Formula; Space group; Method; B0 [GPa]
Ga4InAs5; Imm2, orthorhombic; PET-MAD-S 1.6 (machine-learned potential); 60
KGaSn; P63/mmc; BEEF-vdW; 21
GaIn5P5Sb; Pmm2, orthorhombic; PET-MAD-S 1.6 (machine-learned potential); 62
MgCu2SiS4; I-42m, tetragonal; PBEsol; 84
Re2S3Te; Pm, monoclinic; HSE06+D3(BJ); 68
VAg2BaS4; I222, orthorhombic; PET-OMat-S (machine-learned potential); 38
ZnPt2La2; Immm, orthorhombic; r2SCAN; 98
AuRbSeS2; C2/c, monoclinic; PBEsol; 15
BiGaCd2O6; R3, rhombohedral; PBE0+SOC; 159
TiSc3N4; Cmmm, orthorhombic; PBEsol; 235
SnPt3Ge2; P6/mmm; PBEsol; 146
LuBiO2I2; P4mm; optB88-vdW; 35